First-principles data

r²SCAN predicts that La8Co3Rh2 (C2/m, monoclinic) has a closest La–Co contact distance of 2.66 Å and a closest La–Rh contact distance of 2.84 Å.
r²SCAN predicts that Ca10Si3O12(SO4)3F2 (P-6, hexagonal) has a closest S–O contact distance of 1.47 Å, a closest Si–O contact distance of 1.63 Å, a closest Ca–O contact distance of 2.26 Å and a closest Ca–F contact distance of 2.28 Å.
r²SCAN+rVV10 gives Pb(NH3)2F2 (C2/m) a closest N–H contact distance of 1.02 Å, a closest H–F contact distance of 1.90 Å and a closest Pb–F contact distance of 2.45 Å.
r²SCAN gives K2Mo2O5(SeO3)2 (Pnma, orthorhombic) a closest Se–O contact distance of 1.69 Å, a closest Mo–O contact distance of 1.71 Å and a closest K–O contact distance of 2.67 Å.
r²SCAN predicts that Y2Ni4AgGe3 (P-4m2, tetragonal) has a closest Ni–Ge contact distance of 2.28 Å, a closest Ni–Ag contact distance of 2.45 Å and a closest Y–Ni contact distance of 3.10 Å.
r²SCAN gives TlMnNpS4 (P2_1/m, monoclinic) a closest Mn–S contact distance of 2.22 Å, a closest Np–S contact distance of 2.73 Å and a closest Tl–S contact distance of 3.15 Å.
r²SCAN+rVV10 predicts that Cs2Sn2ICl5 (Amm2, orthorhombic) has a closest Sn–Cl contact distance of 2.57 Å, a closest Sn–I contact distance of 3.13 Å and a closest Cs–Cl contact distance of 3.54 Å.
r²SCAN gives Y3AgGa3 (C2/m) a shortest Ga–Ga bond length of 2.54 Å, a closest Ag–Ga contact distance of 2.59 Å and a closest Y–Ga contact distance of 3.04 Å.
r²SCAN predicts that Mn4Fe3Ga2 (P-1) has a shortest Fe–Fe bond length of 2.43 Å, a closest Fe–Ga contact distance of 2.55 Å, a closest Mn–Fe contact distance of 2.55 Å and a closest Mn–Ga contact distance of 2.59 Å.
r²SCAN+rVV10 gives Na2LiAsSe4 (I-4, tetragonal) a closest As–Se contact distance of 2.33 Å, a closest Li–Se contact distance of 2.52 Å and a closest Na–Se contact distance of 2.86 Å.
r²SCAN+rVV10 gives LiSr2LaTe4 (P2/m) a closest Li–Te contact distance of 3.14 Å, a closest La–Te contact distance of 3.18 Å and a closest Sr–Te contact distance of 3.28 Å.
r²SCAN+U+rVV10 gives Na6NiI8 (Fm-3m, cubic) a closest Ni–I contact distance of 2.84 Å and a closest Na–I contact distance of 3.16 Å.
r²SCAN+rVV10 predicts that NbW2MoS8 (Pmm2) has a closest W–S contact distance of 2.40 Å, a closest Mo–S contact distance of 2.41 Å and a closest Nb–S contact distance of 2.44 Å.
r²SCAN gives CaYMg6 (Amm2, orthorhombic) a shortest Mg–Mg bond length of 3.17 Å, a closest Y–Mg contact distance of 3.29 Å and a closest Ca–Mg contact distance of 3.32 Å.
r²SCAN predicts that La2IrAu (R-3m) has a closest La–Ir contact distance of 2.90 Å and a closest La–Au contact distance of 3.18 Å.
r²SCAN predicts that Fr2ScInF6 (Fm-3m, cubic) has a closest Sc–F contact distance of 2.03 Å, a closest In–F contact distance of 2.67 Å and a closest Fr–F contact distance of 3.34 Å.
r²SCAN predicts that Ba3Pd (Pnma, orthorhombic) has a closest Ba–Pd contact distance of 3.23 Å.
r²SCAN+rVV10 gives C11H12O4 (P-1) a closest C–H contact distance of 1.08 Å, a closest C–O contact distance of 1.23 Å and a shortest C–C bond length of 1.35 Å.
r²SCAN+rVV10 gives BaGeSe3 (C2/m, monoclinic) a closest Ge–Se contact distance of 2.30 Å and a closest Ba–Se contact distance of 3.34 Å.
r²SCAN+U predicts that KMnPaO5 (C2/c, monoclinic) has a closest Mn–O contact distance of 1.78 Å, a closest Pa–O contact distance of 2.12 Å and a closest K–O contact distance of 2.58 Å.
r²SCAN gives Y8P3NSe3 (R-3m, rhombohedral) a closest Y–N contact distance of 2.54 Å, a closest Y–P contact distance of 2.73 Å and a closest Y–Se contact distance of 2.89 Å.
r²SCAN predicts that V4FeRu3 (Pmmm) has a closest V–Fe contact distance of 2.52 Å and a closest V–Ru contact distance of 2.56 Å.
r²SCAN predicts that CsPu2F8 (C2/m) has a closest Pu–F contact distance of 2.29 Å and a closest Cs–F contact distance of 3.00 Å.
r²SCAN predicts that Ti2PdSi2 (P4/mbm, tetragonal) has a shortest Si–Si bond length of 2.32 Å, a closest Pd–Si contact distance of 2.44 Å and a closest Ti–Si contact distance of 2.58 Å.